alpha-quartz SiO2, iridium interstitial (Ir_i), lowest-energy configuration for each charge state; DD-r²SCAN (remark: not checked against measurements); relaxation volume (charge +2, Fermi level at the valence band top): 11.4 Å³; relaxation volume (charge +2, Fermi level at the conduction band bottom): 52.7 Å³
orthorhombic TiSi2 in Fddd, no. 70, B_i diffusion, with a the shortest axis and c the longest, at the highest saddle for diffusion within the (001) plane, B next to 3 Si and 1 Ti, host Si displaced off the lattice sites; DFT (r2SCAN) (remark: rough, from a coarse k-mesh); relaxation volume: 8.8 Å³
α-Al2O3 in R-3c, Si on Al's site next to a vacancy of Al, in the lowest form on its migration path; DFT-PBEsol (remark: not checked against measurements); relaxation volume (charge -2, Fermi level at the valence band top): 2.3 Å³; relaxation volume (charge -2, Fermi level at the conduction band bottom): -14.1 Å³
monoclinic HfO2 in P2_1/c, no. 14, hafnium-site calcium (Ca_Hf), lowest-energy configuration for each charge state; DD-r²SCAN (remark: not checked against measurements); relaxation volume (charge -2, Fermi level at the valence band top): 10.0 Å³; relaxation volume (charge -2, Fermi level at the conduction band bottom): 7.5 Å³; slope of the formation energy with tensile biaxial strain in the (001) plane (charge -2, Fermi level at the valence band top): -214 meV/%; slope of the formation energy with tensile strain under uniaxial stress along [100] (charge -2, Fermi level at the valence band top): -137 meV/%
zinc blende SiGe in F-43m, no. 216, nickel interstitial (Ni_i), alloy with ordered site occupancies, in the most stable geometry found along its diffusion pathway; DFT-PBEsol (remark: not checked against measurements); relaxation volume (charge 0): 5.1 Å³
InGaZnO4 in P2/m, interstitial S, with its cations ordered, in the lowest form on its migration path; DFT (r2SCAN) (remark: a rival form or path lies close; not checked against measurements); relaxation volume (charge +2, Fermi level at the valence band top): 23.1 Å³; relaxation volume (charge +2, Fermi level at the conduction band bottom): 29.4 Å³
GaN, nitrogen on the gallium site (N_Ga), lowest-energy configuration for each charge state; hybrid DFT (HSE06) (remark: not checked against measurements); relaxation volume (charge 0): -6.3 Å³; slope of the formation energy with tensile biaxial strain in the (001) plane (charge 0): 343 meV/%; slope of the formation energy with tensile strain under uniaxial stress along [100] (charge 0): 117 meV/%
diamond cubic Si in Fd-3m, interstitial Os, in its lowest form at each charge; DFT (r2SCAN); relaxation volume (charge 0): 0.9 Å³; slope of the formation energy with tensile biaxial strain in the (001) plane (charge 0): -7 meV/%; slope of the formation energy with tensile strain under uniaxial stress along [110] (charge 0): -3 meV/%
hexagonal Ti in P6_3/mmc, no. 194, B_i diffusion, B adjacent to 6 Ti at the highest saddle for diffusion parallel to the (001) plane; DFT (r2SCAN) (remark: rough, from a coarse k-mesh); relaxation volume: 10.3 Å³
wurtzite BeO, oxygen-site fluorine (F_O), lowest-energy configuration for each charge state; DD-r²SCAN (remark: not checked against measurements); relaxation volume (charge -1, Fermi level at the valence band top): 8.8 Å³; relaxation volume (charge -1, Fermi level at the conduction band bottom): 0.7 Å³; slope of the formation energy with tensile biaxial strain in the (001) plane (charge -1, Fermi level at the valence band top): -124 meV/%; slope of the formation energy with tensile strain under uniaxial stress along [100] (charge -1, Fermi level at the valence band top, minimum over orientations): -52 meV/%; slope of the formation energy with tensile strain under uniaxial stress along [100] (charge -1, Fermi level at the valence band top, maximum over orientations): -35 meV/%
4H-SiC, hydrogen-oxygen pair (H_i–O_i), lowest-energy configuration for each charge state; DFT (r2SCAN) (remark: not checked against measurements); relaxation volume (charge +1, Fermi level at the valence band top): 11.6 Å³; relaxation volume (charge +1, Fermi level at the conduction band bottom): 12.0 Å³; slope of the formation energy with tensile biaxial strain in the (001) plane (charge +1, Fermi level at the valence band top): -366 meV/%; slope of the formation energy with tensile strain under uniaxial stress along [100] (charge +1, Fermi level at the valence band top, minimum over orientations): -191 meV/%; slope of the formation energy with tensile strain under uniaxial stress along [100] (charge +1, Fermi level at the valence band top, maximum over orientations): -58 meV/%
Nb, cadmium substitutional (Cd_Nb); RPBE (remark: the same calculation in PBEsol missed its lab check); relaxation volume: 2.6 Å³; slope of the formation energy with tensile biaxial strain in the (110) plane: -14 meV/%; slope of the formation energy with tensile strain under uniaxial stress along [100]: -8 meV/%
AlN, nitrogen-site sulfur (S_N), lowest-energy configuration for each charge state; DFT (r2SCAN) (remark: not checked against measurements); relaxation volume (charge 0): 14.7 Å³; slope of the formation energy with tensile biaxial strain in the (001) plane (charge 0): -246 meV/%; slope of the formation energy with tensile strain under uniaxial stress along [100] (charge 0, minimum over orientations): -92 meV/%; slope of the formation energy with tensile strain under uniaxial stress along [100] (charge 0, maximum over orientations): -79 meV/%
orthorhombic Al2Ti in Cmmm, no. 65, nitrogen interstitial (N_i), with b the longer of the a and b axes; DFT (r2SCAN); relaxation volume (216-site supercell): 3.4 Å³; distance from the defect atom to the nearest Al atom: 1.99 Å; Bader charge of the N defect atom: -2.47 e
cubic RuAl in Pm-3m, no. 221, sulfur trapped by the ruthenium vacancy, S coordinated by 7 Ru and 4 Al, one Al displaced from its lattice site onto the Ru sublattice; DFT (r2SCAN) (remark: rough, from a coarse k-mesh); relaxation volume: 1.5 Å³
β-Si3N4 in P63/m, Ge on Si's site next to a vacancy of Si, in its lowest form at each charge; hybrid DFT (HSE06) (remark: not checked against measurements); relaxation volume (charge -2, Fermi level at the valence band top): 2.4 Å³; relaxation volume (charge -2, Fermi level at the conduction band bottom): -2.0 Å³; slope of the formation energy with tensile biaxial strain in the (001) plane (charge -2, Fermi level at the valence band top): 32 meV/%; slope of the formation energy with tensile strain under uniaxial stress along [100] (charge -2, Fermi level at the valence band top, minimum over orientations): -38 meV/%; slope of the formation energy with tensile strain under uniaxial stress along [100] (charge -2, Fermi level at the valence band top, maximum over orientations): 96 meV/%
rock-salt TaC in Fm-3m, O on C's site; DFT (r2SCAN) (remark: not checked against measurements); relaxation volume: 1.5 Å³; slope of the formation energy with tensile biaxial strain in the (001) plane: -52 meV/%; slope of the formation energy with tensile strain under uniaxial stress along [100]: -22 meV/%
bixbyite In2O3 in Ia-3, As on O's site, in its lowest form at each charge; hybrid DFT (HSE06) (remark: not checked against measurements); relaxation volume (charge +1, Fermi level at the valence band top): 18.3 Å³; relaxation volume (charge +1, Fermi level at the conduction band bottom): 24.3 Å³; slope of the formation energy with tensile biaxial strain in the (001) plane (charge +1, Fermi level at the valence band top, minimum over orientations): -305 meV/%; slope of the formation energy with tensile biaxial strain in the (001) plane (charge +1, Fermi level at the valence band top, maximum over orientations): -15 meV/%; slope of the formation energy with tensile strain under uniaxial stress along [110] (charge +1, Fermi level at the valence band top, minimum over orientations): -149 meV/%; slope of the formation energy with tensile strain under uniaxial stress along [110] (charge +1, Fermi level at the valence band top, maximum over orientations): 31 meV/%
AlAs, arsenic-site oxygen (O_As), lowest-energy configuration for each charge state; DD-r²SCAN (remark: not checked against measurements); relaxation volume (charge -1, Fermi level at the valence band top): -24.6 Å³; relaxation volume (charge -1, Fermi level at the conduction band bottom): -21.6 Å³; slope of the formation energy with tensile biaxial strain in the (001) plane (charge -1, Fermi level at the valence band top, minimum over orientations): 68 meV/%; slope of the formation energy with tensile biaxial strain in the (001) plane (charge -1, Fermi level at the valence band top, maximum over orientations): 239 meV/%; slope of the formation energy with tensile strain under uniaxial stress along [110] (charge -1, Fermi level at the valence band top, minimum over orientations): -18 meV/%; slope of the formation energy with tensile strain under uniaxial stress along [110] (charge -1, Fermi level at the valence band top, maximum over orientations): 123 meV/%
ZnO, aluminum-vacancy pair (Al_Zn–V_Zn), at the global minimum of its migration energy profile; DFT-PBEsol (remark: a rival form or path lies close; not checked against measurements); relaxation volume (charge -1, Fermi level at the valence band top): -3.7 Å³; relaxation volume (charge -1, Fermi level at the conduction band bottom): -5.3 Å³
cubic CoSi2 in Fm-3m, no. 225, silicon-site tin (Sn_Si); DFT (r2SCAN); relaxation volume (192-site supercell): 10.6 Å³; distance from the defect atom to the nearest Co atom: 2.43 Å; Bader charge of the Sn defect atom: 0.59 e
GaAs, arsenic-hydrogen pair (As_Ga–H_i), lowest-energy configuration for each charge state; DD-r²SCAN; relaxation volume (charge -1, Fermi level at the valence band top): 14.4 Å³; relaxation volume (charge -1, Fermi level at the conduction band bottom): -3.8 Å³; slope of the formation energy with tensile biaxial strain in the (001) plane (charge -1, Fermi level at the valence band top): -77 meV/%; slope of the formation energy with tensile strain under uniaxial stress along [110] (charge -1, Fermi level at the valence band top, minimum over orientations): -42 meV/%; slope of the formation energy with tensile strain under uniaxial stress along [110] (charge -1, Fermi level at the valence band top, maximum over orientations): -34 meV/%
CuAu-I ordered InGaAs2 in P-4m2, interstitial Be, an ordered alloy, in the lowest form on its migration path; DFT (r2SCAN) (remark: a rival form or path lies close; not checked against measurements); relaxation volume (charge +2, Fermi level at the valence band top): 11.9 Å³; relaxation volume (charge +2, Fermi level at the conduction band bottom): 42.7 Å³
cubic CdTe in F-43m, no. 216, V_Te at the (111) CTB (coherent twin boundary), twinned by rotation, not reflection, net charge 0; DFT (r2SCAN); relaxation volume (far from the fault): -24.5 Å³
monoclinic HfZrO4 in Pc, no. 7, aluminum-nitrogen pair (Al_Zr–N_O), chemically ordered alloy, most stable configuration at every charge state; DFT (r2SCAN) (remark: not checked against measurements); relaxation volume (charge -1, Fermi level at the valence band top): -1.3 Å³; relaxation volume (charge -1, Fermi level at the conduction band bottom): -3.4 Å³
hexagonal Al3Ir in P6_3/mmc, no. 194, iridium on the aluminum site (Ir_Al), Al site, Wyckoff 2b; DFT (r2SCAN) (remark: the lattice has imaginary phonons in one or more functionals); relaxation volume (192-site supercell): 5.2 Å³; distance from the defect atom to the nearest Al atom: 2.54 Å; Bader charge of the Ir defect atom: -3.47 e
cubic Ir in Fm-3m, no. 225, hydrogen displaced off-center from the iridium lattice site; DFT (r2SCAN); relaxation volume (216-site supercell): -3.8 Å³; distance from the defect atom to the nearest Ir atom: 1.84 Å; displacement of the H defect atom from the center of its site: 1.27 Å; Bader charge of the H defect atom: -0.07 e
cubic C in Fd-3m, no. 227, fluorine interstitial (F_i), at the global minimum of its migration energy profile; DD-r²SCAN (remark: depends on the cell's size; a rival form or path lies close; the same calculation in r2SCAN missed its lab check); relaxation volume (charge -1, Fermi level at the valence band top): 13.0 Å³; relaxation volume (charge -1, Fermi level at the conduction band bottom): 12.1 Å³
CoSi in P213, V on Si's site; DFT (r2SCAN); relaxation volume (216-site supercell): 2.5 Å³; distance from the defect atom to the nearest Co atom: 2.35 Å; displacement of the V defect atom from the center of its site: 0.06 Å; Bader charge of the V defect atom: 1.13 e
hexagonal ZrB2 in P6/mmm, no. 191, hydrogen trapped by the boron vacancy, H adjacent to 1 B; DFT (r2SCAN) (remark: rough, from a coarse k-mesh); relaxation volume: 1.6 Å³
zinc blende ZnS in F-43m, no. 216, hydrogen-hydrogen pair (H_i–H_i), lowest-energy configuration for each charge state; hybrid DFT (HSE06) (remark: not checked against measurements); relaxation volume (charge 0): 6.7 Å³; slope of the formation energy with tensile biaxial strain in the (001) plane (charge 0, minimum over orientations): -34 meV/%; slope of the formation energy with tensile biaxial strain in the (001) plane (charge 0, maximum over orientations): -21 meV/%; slope of the formation energy with tensile strain under uniaxial stress along [110] (charge 0, minimum over orientations): -17 meV/%; slope of the formation energy with tensile strain under uniaxial stress along [110] (charge 0, maximum over orientations): -11 meV/%
C-type Sc2O3, oxygen–scandium divacancy (V_O–V_Sc), lowest-energy configuration for each charge state; DFT (r2SCAN) (remark: not checked against measurements); relaxation volume (charge -1, Fermi level at the valence band top): 5.1 Å³; relaxation volume (charge -1, Fermi level at the conduction band bottom): 3.8 Å³; slope of the formation energy with tensile biaxial strain in the (001) plane (charge -1, Fermi level at the valence band top, minimum over orientations): -88 meV/%; slope of the formation energy with tensile biaxial strain in the (001) plane (charge -1, Fermi level at the valence band top, maximum over orientations): -52 meV/%; slope of the formation energy with tensile strain under uniaxial stress along [110] (charge -1, Fermi level at the valence band top, minimum over orientations): -69 meV/%; slope of the formation energy with tensile strain under uniaxial stress along [110] (charge -1, Fermi level at the valence band top, maximum over orientations): 29 meV/%